First-principles data

A C atom (bonded to H, O and 2 C; one of 3 alike) of gaseous triisopropoxooxovanadium (VO(OiPr)3) (isolated gas-phase molecule) was studied in RPBE ΔSCF on r2SCAN+rVV10 geometries (remark: its lab check passed, but lacked some of these elements), where its core-level C 1s binding energy (from the vacuum level, calibrated to one measured line) equals 291.82 eV and its core-level C 1s binding-energy shift (relative to C bonded to 4 H in gaseous CH4) equals 0.98 eV.